nitrogen on the oxygen site near the interface of a-HfO2 on a-InGa3Zn2O8, distance to interface 1 = 0.6 Å, in a-InGa3Zn2O8, nearest neighbors 1 × Ga, 1 × Hf, 1 × Zn; r2SCAN (remark: one site in one model; shallow levels aren't counted; includes a wider rearrangement of the stack; a more oxidized form may be more stable); stable defect charge at E_F − E_V = 0, with E_V that of a-InGa3Zn2O8 5 e; defect charge state with the Fermi level at the conduction band edge of amorphous InGa3Zn2O8 2 e
MgZnSe2 in P-4m2, Ge on Mg's site, an ordered alloy; HSE06 (remark: a charge may not be stable; the host's gap may be too narrow); double donor level (2+/+) above E_v 1.41 eV; double donor level (2+/+) below E_c 1.53 eV; donor level (+/0) above E_v 1.61 eV; donor level (+/0) below E_c 1.33 eV
Ru(EtCp)2 adsorbed on amorphous Al2O3 with 7.2 F per nm², coverage 0.45 × 10¹⁴ cm⁻², molecular state; r²SCAN+rVV10 (remark: one small patch, and a learned potential made the glass; the surface is metastable, as it has a lower form); adsorbate charge state from Bader charge analysis (net charge, electron gain negative) 0.08 e; E_vac(after adsorption) − E_vac(before adsorption) -0.73 eV
4H-SiC in No. 186, Al_Si–B_C pair, 4H polytype, charge +1, spin 1/2, on the hexagonal site of Si and the quasi-cubic site of C, about Cs symmetry, nucleus: C with 3 Si at 1.86 to 1.89 Å and 1 Al at 1.93 Å, 3.38 Å from the atom with the most spin, mean of 2 alike; r²SCAN on HSE06 geometries (remark: this charge is never the stable one; probably depends on the cell's size; a mean over unlike nuclei or directions; in a test radical the isotropic part was over 25% off the all-electron value); isotropic ¹³C hyperfine coupling constant 3.86 MHz; ¹³C anisotropic hyperfine parameter b (A∥ = a + 2b) 3.19 MHz